First-principles data

DFT-PBEsol run on GaGeO3 (P-31m, no. 162), -3.6% strain applied along the [11-20] axis finished: volume = 12.3 Å³/atom